Calculated properties

β-Si3N4 (P63/m), interstitial Na, charge +1 / DFT-r2SCAN (remark: rough, as an atom is too loosely held to be harmonic) / minimum principal value of the onsite force-constant tensor Φ$_{ii}$ of the sodium atom 0.5 eV/Å² / intermediate principal value of the onsite force-constant tensor Φ$_{ii}$ of the sodium atom 7.1 eV/Å² / Na self-force constant along the stiffest principal axis 7.1 eV/Å²